Simulation summary

wurtzite AlN, W substituting for Al (W_Al), net magnetization 3 μB (q = 0), 4 μB (q = -1) by DD-r2SCAN (remark: the spin is unsure) → configuration-coordinate difference ΔQ between the q = 0 and q = -1 equilibrium geometries 2.96 amu^½ Å, largest atom displacement on changing charge state, 0/-1 0.20 angstrom
indium substituting for hafnium near the interface of amorphous HfO2 on amorphous InGaZnO4, a-HfO2 side, 1.5 Å from interface 1, site with 6 O nearest neighbors by HSE06 (remark: one site in one model; includes a wider rearrangement of the stack; involves a charge at which the stack's own anions bond to each other; not converged with the cell's size; this method missed its lab check; includes rebonding) → configuration-coordinate difference ΔQ between the +1 and -1 charge states 35.2 amu^½ Å
4H-SiC (space group P63mc), N on C's site next to a vacancy of C, on the hexagonal site of C and the quasi-cubic site of C, net spin 0 μB at charge +1 and 1 μB at charge 0, in a metastable form at charge 0 by HSE06 → configuration-coordinate difference ΔQ between the q = +1 and q = 0 equilibrium geometries 2.47 amu^½ Å, largest atom displacement on changing charge state, +1/0 0.30 angstrom
m-HfO2, F–Lu complex (F_O–Lu_Hf), 3-coordinate O site, mean O–Hf bond length 2.08 Å, spin-only moments 0 μB (charge 0) and 1 μB (charge -1) by HISS (remark: depends on the cell's size) → configuration-coordinate difference ΔQ between the q = 0 and q = -1 equilibrium geometries 2.48 amu^½ Å, largest atom displacement on changing charge state, 0/-1 0.20 angstrom
H interstitial near the amorphous SiO2/monolayer MoS2 interface, z = 5.1 Å into a-SiO2 (z = 0 at interface 2), nearest bonded atoms 1 O at q = +1 and 1 Si at q = -1 by HSE06+D3(BJ) (remark: one site in one model; its depth differs with its charge; this method missed its lab check; includes rebonding) → configuration-coordinate difference ΔQ between the +1 and -1 charge states 12.9 amu^½ Å
zircon (ZrSiO4), N substituting for O (N_O), net magnetization 0 μB (q = +1), 1 μB (q = 0) by HSE06 (remark: one charge is never the lowest (negative U); the same atoms are lower as another defect) → configuration-coordinate difference ΔQ between the q = +1 and q = 0 equilibrium geometries 5.51 amu^½ Å, largest atom displacement on changing charge state, +1/0 0.89 angstrom
diamond (C), Sn–vacancy complex (Sn_C–v_C), net magnetization 2 μB (q = 0), 1 μB (q = -1) by DD-r2SCAN → configuration-coordinate difference ΔQ between the q = 0 and q = -1 equilibrium geometries 0.18 amu^½ Å, largest atom displacement on changing charge state, 0/-1 0.01 angstrom
diamond cubic Si (space group Fd-3m), Se–Sn complex (Se_Si–Sn_Si), net magnetization 1 μB (q = +1), 0 μB (q = 0) by HISS → configuration-coordinate difference ΔQ between the q = +1 and q = 0 equilibrium geometries 0.35 amu^½ Å, largest atom displacement on changing charge state, +1/0 0.02 angstrom
tetragonal SrTiO3 (space group I4/mcm), missing Ti atom (v_Ti), total spin moment of 0 μB in the 0 charge state and 1 μB in the -1 charge state, with a metastable structure in the 0 charge state by HISS (remark: a lower electronic state was found; one charge is never the lowest (negative U); depends on the cell's size; may include a distortion of the host itself) → configuration-coordinate difference ΔQ between the q = 0 and q = -1 equilibrium geometries 4.30 amu^½ Å, largest atom displacement on changing charge state, 0/-1 0.57 angstrom
zircon-type HfSiO4, Fe substituting for Hf (Fe_Hf), total spin moment of 7 μB in the +1 charge state and 6 μB in the 0 charge state, with a metastable structure in the 0 charge state by HSE06 → configuration-coordinate difference ΔQ between the q = +1 and q = 0 equilibrium geometries 4.04 amu^½ Å, largest atom displacement on changing charge state, +1/0 0.41 angstrom
bixbyite In2O3, Mg substituting for In (Mg_In), In site with O coordination number 6 and average bond distance 2.19 Å, supercell moment 1 μB for charge 0, 0 μB for charge -1, metastable atomic arrangement for charge -1 by HSE06 (remark: the same atoms are lower as another defect) → configuration-coordinate difference ΔQ between the q = 0 and q = -1 equilibrium geometries 2.65 amu^½ Å, largest atom displacement on changing charge state, 0/-1 0.27 angstrom
β-Ga2O3 (space group C2/m), Se on O's site, on the O site with 3 Ga neighbours at a mean 1.91 Å, net spin 1 μB at charge +1 and 0 μB at charge 0 by DD-r2SCAN (remark: one charge is never the lowest (negative U)) → configuration-coordinate difference ΔQ between the q = +1 and q = 0 equilibrium geometries 3.26 amu^½ Å, largest atom displacement on changing charge state, +1/0 0.24 angstrom
alpha-quartz SiO2 (space group P3_221), C–vacancy complex (C_O–v_O), total spin moment of 1 μB in the +3 charge state and 0 μB in the +2 charge state, with a metastable structure in the +2 charge state by HSE06 (remark: one charge is never the lowest (negative U); the pair isn't bound at some charges; an unsure charge correction) → configuration-coordinate difference ΔQ between the q = +3 and q = +2 equilibrium geometries 9.96 amu^½ Å, largest atom displacement on changing charge state, +3/+2 1.00 angstrom
Zn on Hf's site near the interface of amorphous HfO2 on amorphous InGaZn4O7, 5.9 Å into the amorphous HfO2 from interface 1, at a site bonded to 6 O by HSE06 (remark: one site in one model; a metastable level; includes a wider rearrangement of the stack; involves a charge at which the stack's own anions bond to each other; not converged with the cell's size; this method missed its lab check; includes rebonding) → configuration-coordinate difference ΔQ between the 0 and -1 charge states 33.8 amu^½ Å
zinc blende SiGe (space group F-43m), vacancy–H complex (v_Si–H_i), ordered compound, not a random alloy, M_tot(q = +1) = 0 μB, M_tot(q = 0) = 1 μB by HISS → configuration-coordinate difference ΔQ between the q = +1 and q = 0 equilibrium geometries 3.17 amu^½ Å, largest atom displacement on changing charge state, +1/0 0.20 angstrom
cubic Y2O3 (space group Ia-3), Bi on Y's site, on the Y site with 6 O neighbours at a mean 2.28 Å, net spin 0 μB at charge -2 and 1 μB at charge -3, in a metastable form at charge -3 by HSE06 (remark: one charge is never the lowest (negative U); one charge would lose its carrier to a band) → configuration-coordinate difference ΔQ between the q = -2 and q = -3 equilibrium geometries 4.90 amu^½ Å, largest atom displacement on changing charge state, -2/-3 0.40 angstrom